Relaxed structures from a DFT study of Cu substituting for Al at the coincidence interface of Al-terminated θ-CuAl2(001) with Ta-terminated WC-type TaN(0001)

They can include metastable forms and reference structures, such as a clean host or a free molecule. Learned potentials proposed many of the starting structures, and made any amorphous part.

A slab (Al61Cu32N45Ta60), relaxed in r2SCAN with the first 48 atoms held:
198
Lattice="6.0007 6.0007 0 -12.0015 6.0007 0 0 0 35.52" pbc="T T F"
N 1.68 2.054 13.746
N -9.531 5.256 13.701
N -1.928 5.659 13.749
N 5.671 6.046 13.747
N -4.745 6.469 13.737
N -7.523 7.259 13.728
N -5.535 9.249 13.729
N -1.137 2.862 13.8
N -3.934 3.651 13.75
N 3.668 4.057 13.757
N -6.737 4.447 13.77
N 0.883 4.844 13.791
N 2.879 6.842 13.792
N 0.071 7.654 13.776
N -2.721 8.462 13.771
Ta -2.366 4.076 15.233
Ta -5.137 4.861 15.187
Ta -7.973 5.676 15.172
Ta -0.339 6.023 15.22
Ta -10.721 6.429 15.155
Ta -3.154 6.846 15.186
Ta 1.687 8.048 15.224
Ta -8.712 8.436 15.191
Ta -3.969 9.682 15.174
Ta -6.727 10.421 15.196
Ta -1.525 1.22 15.271
Ta 0.488 3.234 15.269
Ta 2.478 5.23 15.32
Ta -5.948 7.657 15.251
Ta -1.124 8.832 15.311
Cu -6.841 4.748 17.242
Cu -3.059 8.53 17.239
Cu -9.945 7.494 17.337
Cu -5.804 11.642 17.342
Cu -2.603 2.602 17.419
Cu -0.912 4.29 17.423
Al -4.739 3.614 17.632
Al -9.335 5.018 17.601
Al -1.927 6.425 17.613
Al -4.758 6.456 17.589
Al 0.818 6.852 17.598
Al -8.035 9.699 17.561
Al -7.471 7.071 17.698
Al -5.394 9.16 17.7
Al -0.283 1.967 17.804
Al 1.44 4.119 17.8
Al 3.557 6.237 17.795
Al -1.16 8.836 18.72
Ta -1.534 1.257 6.513
Ta 0.467 3.257 6.513
Ta -2.331 4.055 6.514
Ta -5.13 4.853 6.507
Ta 2.467 5.257 6.514
Ta -7.932 5.655 6.5
Ta -0.331 6.055 6.515
Ta -10.735 6.458 6.503
Ta -3.13 6.854 6.507
Ta -5.932 7.655 6.5
Ta 1.67 8.055 6.515
Ta -8.734 8.458 6.504
Ta -1.129 8.854 6.508
Ta -3.931 9.655 6.5
Ta -6.734 10.458 6.504
N 1.665 2.059 7.98
N -1.133 2.856 7.989
N -3.932 3.654 7.987
N 3.665 4.059 7.981
N -6.732 4.454 7.979
N 0.868 4.857 7.99
N -9.534 5.257 7.973
N -1.931 5.655 7.987
N 5.665 6.059 7.98
N -4.732 6.455 7.978
N 2.868 6.856 7.99
N -7.534 7.258 7.973
N 0.069 7.655 7.988
N -2.731 8.455 7.979
N -5.534 9.258 7.973
Ta -1.528 1.251 9.416
Ta 0.472 3.252 9.415
Ta -2.326 4.05 9.414
Ta -5.126 4.849 9.405
Ta 2.473 5.252 9.417
Ta -7.927 5.65 9.396
Ta -0.326 6.05 9.416
Ta -10.729 6.452 9.398
Ta -3.125 6.85 9.405
Ta -5.927 7.651 9.397
Ta 1.674 8.05 9.416
Ta -8.729 8.453 9.401
Ta -1.125 8.849 9.409
Ta -3.926 9.65 9.396
Ta -6.729 10.452 9.401
N -9.531 5.253 10.846
N 1.668 2.058 10.859
N -1.13 2.853 10.879
N -3.93 3.651 10.87
N 3.667 4.057 10.863
N -6.73 4.449 10.861
N 0.871 4.853 10.88
N -1.928 5.653 10.87
N 5.666 6.056 10.859
N -4.731 6.454 10.858
N 2.871 6.853 10.88
N -7.53 7.255 10.851
N 0.071 7.653 10.875
N -2.726 8.454 10.862
N -5.531 9.254 10.851
Ta -1.529 1.252 12.337
Ta 0.471 3.252 12.337
Ta -2.327 4.05 12.325
Ta -5.129 4.849 12.31
Ta 2.473 5.251 12.34
Ta -7.926 5.649 12.295
Ta -0.324 6.051 12.329
Ta -10.731 6.453 12.293
Ta -3.126 6.852 12.311
Ta -5.928 7.652 12.303
Ta 1.673 8.048 12.329
Ta -8.728 8.454 12.304
Ta -1.126 8.85 12.333
Ta -3.925 9.65 12.295
Ta -6.73 10.452 12.305
Cu -9.165 8.388 19.315
Cu -6.716 10.85 19.297
Cu -3.774 1.971 19.353
Cu -0.324 5.44 19.383
Cu -3.551 7.974 19.432
Cu -6.322 5.24 19.461
Al -2.294 3.95 19.828
Al -10.603 6.296 19.917
Al -1.489 1.159 20.376
Al 0.532 3.179 20.41
Al -8.65 4.347 20.626
Al 3.332 4.354 20.592
Al -7.424 7.173 20.639
Al -5.478 9.129 20.607
Al -5.518 3.143 20.735
Al -4.229 5.917 20.671
Al 1.501 6.167 20.773
Al -1.457 7.202 20.778
Cu -6.416 11.231 21.618
Cu -3.434 2.227 21.729
Cu -9.513 8.113 21.656
Cu -0.545 5.122 21.792
Cu -3.504 8.169 21.782
Cu -6.475 5.186 21.855
Al -7.49 9.208 22.65
Al 0.492 1.217 22.787
Al -4.433 4.199 22.945
Al 1.561 4.181 22.901
Al 3.499 6.136 22.86
Al -5.574 7.263 22.922
Al -1.404 3.11 22.988
Al -8.536 6.104 22.977
Al -2.595 6.105 23.03
Al -1.473 9.141 22.989
Al -4.441 10.239 22.973
Al 0.428 7.189 23.054
Cu -3.477 2.212 24.138
Cu -6.463 11.138 24.083
Cu -9.326 8.181 24.162
Cu -3.55 8.237 24.158
Cu -6.397 5.131 24.27
Cu -0.525 5.171 24.29
Cu -6.645 8.707 24.794
Al -1.443 1.074 25.16
Al 0.668 3.117 25.209
Al -10.499 6.23 25.169
Al 3.52 4.254 25.403
Al 1.581 6.098 25.361
Al 0.246 8.755 25.379
Al -1.96 6.982 25.462
Al -3.793 4.617 25.554
Al -2.233 9.897 25.593
Cu -1.683 3.396 25.662
Al -7.797 6.732 25.69
Cu -4.688 9.782 25.724
Al -4.992 7.117 25.794
Cu -3.595 2.139 26.553
Cu -6.152 5.064 26.628
Cu -6.322 11.345 26.684
Cu -9.678 7.991 26.848
Al -0.632 5.203 26.959
Cu -9.489 5.348 27.271
Al -6.616 8.947 27.323
Al -0.126 1.85 27.512
Al 1.801 4.204 27.645
Al 3.655 6.162 27.63
Al -1.177 7.929 27.839
Al -3.115 5.994 27.919
Al -3.765 8.766 27.87
Al 1.157 6.792 28.139
Al -2.224 3.392 28.208
Al -4.908 3.67 28.251
Al -8.181 7.061 28.534
Al -5.582 6.643 28.571
Al -7.541 4.477 28.653

A slab (Al62Cu31N45Ta60), relaxed in r2SCAN with the first 48 atoms held:
198
Lattice="6.0007 6.0007 0 -12.0015 6.0007 0 0 0 35.52" pbc="T T F"
N 1.68 2.054 13.746
N -9.531 5.256 13.701
N -1.928 5.659 13.749
N 5.671 6.046 13.747
N -4.745 6.469 13.737
N -7.523 7.259 13.728
N -5.535 9.249 13.729
N -1.137 2.862 13.8
N -3.934 3.651 13.75
N 3.668 4.057 13.757
N -6.737 4.447 13.77
N 0.883 4.844 13.791
N 2.879 6.842 13.792
N 0.071 7.654 13.776
N -2.721 8.462 13.771
Ta -2.366 4.076 15.233
Ta -5.137 4.861 15.187
Ta -7.973 5.676 15.172
Ta -0.339 6.023 15.22
Ta -10.721 6.429 15.155
Ta -3.154 6.846 15.186
Ta 1.687 8.048 15.224
Ta -8.712 8.436 15.191
Ta -3.969 9.682 15.174
Ta -6.727 10.421 15.196
Ta -1.525 1.22 15.271
Ta 0.488 3.234 15.269
Ta 2.478 5.23 15.32
Ta -5.948 7.657 15.251
Ta -1.124 8.832 15.311
Cu -6.841 4.748 17.242
Cu -3.059 8.53 17.239
Cu -9.945 7.494 17.337
Cu -5.804 11.642 17.342
Cu -2.603 2.602 17.419
Cu -0.912 4.29 17.423
Al -4.739 3.614 17.632
Al -9.335 5.018 17.601
Al -1.927 6.425 17.613
Al -4.758 6.456 17.589
Al 0.818 6.852 17.598
Al -8.035 9.699 17.561
Al -7.471 7.071 17.698
Al -5.394 9.16 17.7
Al -0.283 1.967 17.804
Al 1.44 4.119 17.8
Al 3.557 6.237 17.795
Al -1.16 8.836 18.72
Ta -1.534 1.257 6.513
Ta 0.467 3.257 6.513
Ta -2.331 4.054 6.514
Ta -5.13 4.853 6.507
Ta 2.467 5.257 6.514
Ta -7.932 5.655 6.5
Ta -0.331 6.055 6.515
Ta -10.735 6.458 6.503
Ta -3.13 6.854 6.507
Ta -5.932 7.655 6.5
Ta 1.67 8.055 6.515
Ta -8.734 8.458 6.504
Ta -1.129 8.854 6.508
Ta -3.931 9.655 6.5
Ta -6.734 10.458 6.504
N 1.665 2.059 7.98
N -1.133 2.856 7.989
N -3.932 3.654 7.987
N 3.666 4.059 7.981
N -6.732 4.454 7.979
N 0.868 4.857 7.99
N -9.534 5.257 7.973
N -1.931 5.655 7.987
N 5.665 6.059 7.98
N -4.732 6.455 7.978
N 2.868 6.856 7.99
N -7.534 7.258 7.973
N 0.069 7.655 7.988
N -2.731 8.455 7.979
N -5.534 9.258 7.973
Ta -1.528 1.251 9.416
Ta 0.472 3.252 9.415
Ta -2.326 4.05 9.414
Ta -5.126 4.849 9.405
Ta 2.473 5.251 9.417
Ta -7.927 5.65 9.396
Ta -0.326 6.05 9.416
Ta -10.729 6.452 9.399
Ta -3.125 6.85 9.405
Ta -5.927 7.651 9.397
Ta 1.674 8.05 9.416
Ta -8.729 8.452 9.401
Ta -1.125 8.849 9.409
Ta -3.926 9.65 9.396
Ta -6.729 10.452 9.401
N -9.531 5.253 10.846
N 1.668 2.058 10.859
N -1.13 2.853 10.879
N -3.93 3.651 10.87
N 3.667 4.057 10.863
N -6.73 4.449 10.861
N 0.871 4.853 10.88
N -1.928 5.653 10.87
N 5.666 6.056 10.86
N -4.731 6.454 10.858
N 2.871 6.853 10.88
N -7.53 7.255 10.851
N 0.071 7.653 10.875
N -2.726 8.454 10.862
N -5.531 9.254 10.851
Ta -1.528 1.252 12.337
Ta 0.471 3.252 12.336
Ta -2.327 4.05 12.325
Ta -5.129 4.849 12.31
Ta 2.473 5.251 12.34
Ta -7.926 5.649 12.295
Ta -0.324 6.051 12.329
Ta -10.731 6.453 12.293
Ta -3.126 6.852 12.311
Ta -5.928 7.651 12.303
Ta 1.673 8.048 12.329
Ta -8.728 8.454 12.305
Ta -1.126 8.85 12.333
Ta -3.925 9.65 12.295
Ta -6.73 10.452 12.305
Cu -9.155 8.387 19.308
Cu -6.714 10.845 19.299
Cu -3.773 1.977 19.368
Cu -0.321 5.446 19.369
Cu -3.566 7.994 19.432
Cu -6.344 5.22 19.478
Al -2.301 3.961 19.866
Al -10.603 6.285 19.926
Al -1.494 1.15 20.384
Al 0.526 3.176 20.384
Al 3.341 4.344 20.604
Al -8.618 4.354 20.637
Al -7.436 7.148 20.644
Al -5.503 9.105 20.619
Al -4.275 5.943 20.659
Al -5.53 3.142 20.755
Al 1.498 6.156 20.776
Al -1.471 7.197 20.756
Cu -9.527 8.101 21.626
Cu -6.414 11.213 21.627
Cu -3.452 2.208 21.752
Cu -0.569 5.112 21.764
Cu -3.509 8.185 21.786
Cu -6.446 5.201 21.904
Al -7.492 9.172 22.666
Al 0.468 1.216 22.764
Al 1.525 4.188 22.875
Al -2.618 6.103 22.949
Al 3.501 6.116 22.872
Al -4.359 10.322 22.909
Al -1.423 3.074 22.959
Al -4.449 4.167 22.979
Al -5.555 7.28 22.972
Al -1.454 9.176 23
Al -8.427 6.162 23.101
Al 0.437 7.205 23.061
Cu -9.452 8.186 24.069
Cu -6.463 11.075 24.086
Cu -3.439 2.168 24.188
Cu -0.578 5.101 24.239
Cu -3.505 8.253 24.172
Cu -6.376 5.16 24.396
Cu -7.036 8.414 24.881
Al -1.514 7.221 25.133
Al -1.45 0.962 25.234
Al 0.633 3.096 25.208
Al 3.382 4.264 25.239
Al -10.531 6.294 25.175
Al -3.403 4.888 25.306
Al 1.471 6.092 25.383
Al -5.481 2.95 25.471
Al -4.968 9.704 25.577
Al -2.191 9.807 25.629
Cu -1.679 3.28 25.721
Al -5.012 7.153 25.77
Al -7.666 6.401 26.152
Cu -3.498 1.942 26.663
Cu -9.5 8.033 26.701
Cu -5.529 5.085 26.789
Al -0.853 5.266 26.866
Cu -6.211 11.382 26.87
Cu -9.626 5.202 27.223
Al -7.099 9.038 27.375
Al -0.157 1.839 27.548
Al 3.58 5.857 27.598
Al 1.603 4.071 27.667
Al -1.361 7.874 27.708
Al -3.402 5.979 27.954
Al -3.954 8.781 28.003
Al 1.034 6.636 28.112
Al -2.25 3.42 28.249
Al -4.968 3.309 28.35
Al -7.491 4.527 28.397
Al -5.847 6.908 28.578
Al -8.526 7.017 28.759
